Computed values

Ta substituting for Mo in an isolated 2H-MoS2 monolayer biaxially compressed by 2% by r²SCAN+rVV10 -> charge state with the lowest formation energy at midgap EF -1 e